Calculated properties

1. AlI(ads) on RhAl(110) with Al/Rh termination: detailed balance with unit sticking on r²SCAN+rVV10//rev-vdW-DF2 (remark: the same calculation in rev-vdW-DF2 missed its lab check on binding energies) log10 of the desorption rate constant in s⁻¹ (200 °C) -21.5, log10 of the desorption rate constant in s⁻¹ (300 °C) -14.9, log10 of the desorption rate constant in s⁻¹ (400 °C) -10.3
2. the aqueous conversion of [W(OH)3(H2O)3]⁺ (distorted octahedral, triplet) to [W(OH)3(H2O)2]⁺ (trigonal bipyramidal, triplet), balanced by liquid water: ωB97M-V/SMD//B3LYP-D4 with no outer waters (remark: not checked against measurements) standard Gibbs energy change at 25 °C 7.1 kJ/mol
3. orthorhombic nickel monosilicide in Pnma, F interstitial migration, fluorine substitutes for and ejects a lattice silicon atom during migration, along [010], where diffusion is fastest, exposed to F₂ gas at 1 bar, hypothetical dilute solid solution with no compound formed: r²SCAN+rVV10 + harmonic transition-state theory on rescaled r²SCAN geometries and vibrations (remark: not checked against measurements) log10 of the permeability in atoms/(m s) (100 °C) 1.7, log10 of the permeability in atoms/(m s) (400 °C) 9.0, log10 of the permeability in atoms/(m s) (800 °C) 12.5
4. gas-phase dissociation BCl(NMe2)⁻ → BCl + NMe2⁻: ωB97M-V//ωB97X-D3(BJ) (remark: not checked against measurements) dissociation energy at 0 K 3.74 eV
5. gas-phase dissociative electron attachment e⁻ + Nb(NtBu)Br3 → NbBr3 + NtBu⁻: PBE0-D3(BJ)//ωB97X-D3(BJ) (remark: not checked against measurements; the double hybrid and the other functionals disagree) thermochemical threshold energy at 0 K 5.31 eV
6. reaction SiF(OH)₃(g) + e⁻ → Si(OH)₃⁺(g) + F⁻(g) + e⁻: B2GP-PLYP-D3(BJ)//ωB97X-D3(BJ) (remark: not checked against measurements) thermochemical threshold energy at 0 K 10.30 eV
7. 4H-silicon carbide, diffusion of Si-site Bi via Si vacancies, path: the lowest for long-range travel within one plane, charge +1: HSE (remark: a rival form or path lies close; not checked against measurements) migration volume (positive if pressure raises the barrier) 11.7 Å³
8. tetragonal WSi₂(112) slab with one atom of its terminating Si plane replaced by F, fluorine relaxes away from the ideal site: rev-vdW-DF2 (remark: this method missed its lab check on pure metals) substitution energy (F taken from gaseous HF minus ½ H2, Si returned to solid Si) -0.21 eV, segregation energy (from the like site 4.4 Å deep, negative if this site is favored) -3.54 eV
9. beta-silicon nitride, B dopant on a Si site (B_Si), charge -1, atom: Si with 4 N at 1.72 to 1.76 Å, 2.8 Å from the defect: PBEsol ΔSCF on r²SCAN geometries (remark: such values missed their lab check; the frozen core may make Si's shifts 10 to 20% too large) core-level Si 2p binding-energy shift (relative to the perfect crystal) -0.66 eV
10. interstitial H in amorphous InGaZnO4 of low density (5.53 g/cm³), 168-atom sample no. 4: HISS + transition-state theory with r²SCAN prefactors (remark: a learned potential made the glass; the activation energy is too high, to judge by measurements; corrected for the glass's own relaxation) activation energy of the defect's diffusivity (charge +1, 100 to 400 °C) 1.31 eV, log10 of the diffusivity's Arrhenius prefactor in cm²/s (charge +1, 100 to 400 °C) -1.6
11. hexagonal Hf₅Sn₃ in P6₃/mcm, r²SCAN geometry: LAK mean Fermi velocity 3.91 ×10⁵ m/s
12. Zn2SnO4 in P4122, Ge on Zn's site, on the 4a site with 6 O neighbours at a mean 2.13 Å, in the growth that favours it most, with chemical potentials relative to the elements of -0.12 eV for Ge and -0.48 eV for Zn: r²SCAN with HSE06 band edges + a hydrogenic model with r²SCAN's band mass (remark: a lower state may be missing; not checked against measurements) formation energy with Fermi level at valence band top (charge +1) -1.89 eV, formation energy with Fermi level at valence band top (charge 0) 1.35 eV
13. cubic cobalt disilicide in Fm3̄m, Ni dopant on a Si site (Ni_Si): RPBE (remark: not checked against measurements) formation energy relative to that of Ni's most stable site (extreme Co-rich limit, where a native defect costs no energy) 1.36 eV, formation energy relative to that of Ni's most stable site (extreme Si-rich limit, where a native defect costs no energy) 2.72 eV, formation energy relative to that of Ni's most stable site (chemical potentials midway between their two extremes) 2.04 eV
14. AlN(101̄0) passivated with one NH₂ group on every outermost Al and one H atom on every outermost N, band of the wag of NH2 bonded to Al (3 modes per cell) at the reacting site after the step N-H* + MoO2Cl2 → N-MoO2Cl* + HCl, A_cell = 0.9 nm²: r²SCAN+rVV10 (remark: not checked against measurements; the product may have lower forms; less sure, as it couples to atoms that were held) infrared intensity (per cell, field normal to the surface) 12 km/mol
15. MoOCl₄ on amorphous Al₂O₃ with 7.2 OH/nm², associative (non-dissociative) adsorption at 0.90 nm⁻²: RPBE-D3//r²SCAN+rVV10 (remark: not checked against measurements; one small patch, and a learned potential made the glass; the surface is metastable, as it has a lower form) adsorption energy (negative if bound) -1.45 eV
16. O-site N dopant in amorphous InGaZnO (In/Ga/Zn = 1/3/2), O site originally coordinated by three Ga at 1.86, 1.87 and 2.19 Å and one In at 2.30 Å: DD-PBE0 (remark: a learned potential made the glass; not checked against measurements, and a related check on crystals missed; a single hole may be bound too weakly; one site in one model; includes a lasting rearrangement of the glass) effective correlation energy U -0.66 eV
17. amorphous In-Ga-Zn-O (In:Ga:Zn = 2:3:1), Ga atom (bonded to 5 O; 2.35 Å from the defect) at interstitial H (charge -1; as a hydroxyl; nearest metals Ga at 2.3 Å, Ga at 2.4 Å, Ga at 2.5 Å, In at 2.5 Å and In at 2.8 Å): r²SCAN (remark: not checked against measurements; a learned potential made the glass; it may ionize in a larger cell; metals trap two of the electrons, and in HSE06 such forms are almost never as stable as charge +1; without the cell's charged background, about 0.2 eV higher per unit of positive charge; with the core hole its sign may differ) initial-state Ga 1s binding-energy shift (relative to its element's mean in the defect-free film) -0.39 eV, initial-state Ga 1s binding-energy shift (relative to the same atom without the defect) 0.12 eV
18. bare RuAl(110) surface, O atom (bonded to S, and to Al of the surface) of intact adsorbed SO2, adsorbate coverage of 1.00 per nm²: RPBE ΔSCF on r²SCAN+rVV10 geometries (remark: not checked against measurements) core-level O 1s binding-energy shift (relative to O bonded to S in gaseous SO2, after adding the adsorbate-free surface's work function) -4.96 eV
19. a shorted capacitor of tetragonal (P4mm) BaTiO3 (001) between VO2-ended SrVO3(001) electrodes, 17 cation planes thick, ending in BaO, cubic perovskite SrVO3 strained to fit the film, abrupt single-domain model, planes counted from the interface that the polarization points away from: r²SCAN+rVV10 (remark: not checked against measurements) out-of-plane polar cation-anion offset in cation plane 1 0.11 Å, out-of-plane polar cation-anion offset in cation plane 2 0.11 Å, out-of-plane polar cation-anion offset in cation plane 3 0.09 Å, out-of-plane polar cation-anion offset in cation plane 4 0.11 Å, out-of-plane polar cation-anion offset in cation plane 5 0.09 Å, out-of-plane polar cation-anion offset in cation plane 6 0.11 Å
20. Y-Nb co-doped m-HfO₂ (P21/c), 12.5 cat% Y and 12.5 cat% Nb, fully relaxed Hf₂₄Y₄Nb₄O₆₄ supercell, one special quasi-random structure: HSE06 on r²SCAN+rVV10 geometries (remark: not checked against measurements) computed band gap (counting any defect levels) 4.34 eV
21. H₂S on amorphous HfO₂ with 6.7 OH/nm², associative (non-dissociative) adsorption at 0.84 nm⁻²: r²SCAN+rVV10 (remark: not checked against measurements; one small patch, and a learned potential made the glass) adsorption energy (negative if bound) -0.63 eV
22. monoclinic (P21/c) Hf0.5Zr0.5O2 with La on 12.5% of the cation sites and compensating vacancies on 3.12% of the O sites, stress-free, one quasi-random Hf14Zr14La4O62 cell: r²SCAN+rVV10 mean Born effective charge of La 4.28 e, mean Born effective charge of Hf 5.14 e, mean Born effective charge of Zr 5.19 e, mean Born effective charge of O -2.61 e
23. hexagonal Be₅Hf in P6/mmm, r²SCAN geometry: LAK ballistic conductance per area (across the (0001) plane) 0.349 ×10¹⁵ S/m², ballistic conductance per area (across the (10-10) plane) 0.437 ×10¹⁵ S/m², ballistic conductance per area (across the (11-20) plane) 0.434 ×10¹⁵ S/m², ballistic conductance per area (across the (10-11) plane) 0.406 ×10¹⁵ S/m²
24. decomposition of adsorbed Al(acac)Cl into adsorbed AlCl and adsorbed acetylacetonate on NiAl(110) with Al/Ni termination, acac: acetylacetonate: rev-vdW-DF2 (remark: this method puts whole depositions too far uphill) reaction energy (each species adsorbed separately) 1.07 eV